Computed values

At the r2SCAN meta-GGA level, Li3Rh2Ge (P-3m1) (spin-orbit: if heavy) shows a ρel-ph (T = 300 K, lowest-resistivity direction) of 18.46 micro-ohm cm, a ratio of the resistivity along the least conductive direction to that along the most conductive of 2.38, a ρph(77 K) from Ziman's formula (r2SCAN, with any SOC correction) of 3.70 micro-ohm cm, a temperature coefficient of the phonon-limited resistivity at 300 K (r2SCAN, with any spin-orbit correction) of 0.370 % per K, an electron Drude lifetime τD at T = 300 K from r2SCAN, with spin–orbit correction if any of 13.9 fs and a Drude plasma energy at the r2SCAN level, with any correction for the spin-orbit interaction of 3.92 eV.